Calculated properties

amorphous HfO2 with 6.7 OH per nm², tetrakis(dimethylamido)hafnium adsorbed on a full inhibitor layer of hexafluoroacetylacetone (enol) (bound by Hhfac + OH* → C5HO2F6* + H2O; 2.5 per nm²), 1.19 nm² cell by r²SCAN+rVV10 (remark: not checked against measurements; one patch of a glass that a learned potential made) → adsorption energy of the intact molecule, negative when bound -0.68 eV
bare Cu(111) surface, octylphosphonic acid adsorbed, 1.48 nm² supercell by RPBE//r²SCAN+rVV10 (remark: not checked against measurements; crowded by its periodic images) → adsorption energy of the intact molecule, negative when bound 0.54 eV
bare W(110) surface, tetrakis(dimethylamido)hafnium adsorbed on a full inhibitor layer of ethanol (bound by EtOH → C2H5O* + ½ H2; 6.7 per nm²), less one molecule per cell,, 1.48 nm² supercell by optB88-vdW//r²SCAN+rVV10 (remark: not checked against measurements; its electronic state is in doubt; the reference layer relaxed to a lower form) → adsorption energy of the intact molecule, negative when bound -0.84 eV
amorphous Al₂O₃ surface with an OH density of 7.2 nm⁻², MoOCl4 adsorbed on a full inhibitor layer of ethanol (bound by EtOH + OH* → C2H5O* + H2O; 5.4 per nm²), 1.11 nm² supercell by r²SCAN+rVV10 (remark: not checked against measurements; one patch of a glass that a learned potential made; the slab has a lower form) → adsorption energy of the intact molecule, negative when bound -0.52 eV
bare Mo(110) surface, bis(tert-butylimido)bis(dimethylamido)molybdenum adsorbed on a full inhibitor layer of butanethiol (bound by BuSH → C4H9S* + ½ H2; 5.9 per nm²), 1.54 nm² supercell by rev-vdW-DF2//r²SCAN+rVV10 (remark: not checked against measurements) → adsorption energy of the intact molecule, negative when bound -0.56 eV
bare Ru(0001) surface, RuO4 adsorbed on a full inhibitor layer of 2,2,6,6-tetramethyl-3,5-heptanedione (enol) (bound by Hthd → C11H19O2* + ½ H2; 1.9 per nm²), 1.57 nm² supercell by optB88-vdW//r²SCAN+rVV10 (remark: not checked against measurements; the adsorbed precursor is ionized, so this holds only at about one per cell) → adsorption energy of the intact molecule, negative when bound -1.12 eV
bare TiN(100), (1-ethyl-1,4-cyclohexadiene)(ethylbenzene)ruthenium adsorbed, 1.16 nm² cell by rev-vdW-DF2//r²SCAN+rVV10 (remark: not checked against measurements; a lower, reacted state exists; crowded by its periodic images) → adsorption energy of the intact molecule, negative when bound -1.01 eV
amorphous SiO₂ surface with an OH density of 4.1 nm⁻², tricarbonyl(trimethylenemethane)ruthenium adsorbed on a full inhibitor layer of 2,2,6,6-tetramethyl-3,5-heptanedione (enol) (bound by Hthd + OH* → C11H19O2* + H2O; 1.4 per nm²), less one molecule per cell,, 1.45 nm² supercell by HSE06-D3(BJ)//r²SCAN+rVV10 (remark: not checked against measurements; one patch of a glass that a learned potential made; the slab has a lower form) → adsorption energy of the intact molecule, negative when bound -0.84 eV
Cu2O(100) with 5.6 bridging OH per nm² (a model of copper's native oxide), HfCl4 adsorbed on a full inhibitor layer of 3-hexyne (bound by hexyne + H* → C6H11*; 2.8 per nm²), less one molecule per cell,, 1.43 nm² cell by rev-vdW-DF2//r²SCAN+rVV10 (remark: not checked against measurements; includes a rearrangement of the surface) → adsorption energy of the intact molecule, negative when bound -0.95 eV
non-crystalline Si₃N₄ with 4.3 surface NH₂ and 4.3 surface NH per square nanometer, (cyclopentadienyl)tris(dimethylamido)hafnium adsorbed on a full inhibitor layer of methanesulfonic acid (bound by MeSO3H + NH2* → CH3SO3* + NH3; 3.4 per nm²), 1.16 nm² supercell by optB88-vdW//r²SCAN+rVV10 (remark: not checked against measurements; one patch of a glass that a learned potential made; the slab has a lower form) → adsorption energy of the intact molecule, negative when bound -1.03 eV
hydroxylated m-ZrO₂(-111) surface (4.5 bridging OH/nm²), MoO2Cl2 adsorbed on a full inhibitor layer of aniline (bound by aniline + OH* → C6H6N* + H2O; 2.3 per nm²), 1.33 nm² supercell by r²SCAN+rVV10 (remark: not checked against measurements) → adsorption energy of the intact molecule, negative when bound -2.20 eV
clean (001) surface of C54-TiSi₂, MoO2Br2 adsorbed, 1.57 nm² supercell by rev-vdW-DF2//r²SCAN+rVV10 (remark: not checked against measurements; includes a rearrangement of the surface; the slab has a lower form) → adsorption energy of the intact molecule, negative when bound -5.47 eV
Cl-terminated Si(100)-(2×1), one Cl per surface dimer atom, SiH3Cl adsorbed, 1.18 nm² supercell by HSE06-D3(BJ)//r²SCAN+rVV10 (remark: not checked against measurements) → adsorption energy of the intact molecule, negative when bound -0.25 eV